α-cristobalite SiO₂(101) with 4.9 single Si-OH groups per nm², reaction O-Hf(NEtMe)3* + AcOH → O-Hf(NEtMe)2(OAc)* + HNEtMe (co-reactant's ligand exchange; following O-H* + Hf(NEtMe)4 → O-Hf(NEtMe)3* + HNEtMe; the grafted Hf is bonded to one O and one OH of the surface), in-plane supercell area 1.63 nm²; HSE06-D3(BJ)//r2SCAN+rVV10 (remark: not checked against measurements); adsorption energy before reaction, E(adsorbed) − E(separated): -0.98 eV; energy of reaction from isolated reactants to isolated products, at the best site identified: -1.19 eV